Calculated properties

Task: estimate the PBE+D3 result for GeSiN2O [Cc, No. 9] (ordering with Cc symmetry, 43% of pairs unlike) (remark: doubtful: it includes the strain energy of another functional's geometry).
Answer: energy relative to the P21 order 10.54 meV/atom

Task: estimate the PBEsol result for LaFe2 intermetallic [Fd-3m, No. 227] (FM state).
Answer: density of states within about 0.2 eV of the Fermi level 1.104 states/eV per atom, spin polarisation near the Fermi level -44.57 % and largest spin moment on one atom 2.034 μB

Q: What does MACE-MPA-0 (machine-learned potential) give for SnHf5N8 (tin hafnium nitride) [R-3m, No. 166] ((0001) biaxial strain, ε = -2%)?
A: The energy relative to the unstrained cell is 11.45 meV/atom and the mean in-plane stress, positive in tension is -7.072 GPa.

Task: estimate the r2SCAN result for a free-standing 2D crystal of Mg2Br3Cl.
Answer: ionization energy 7.06 eV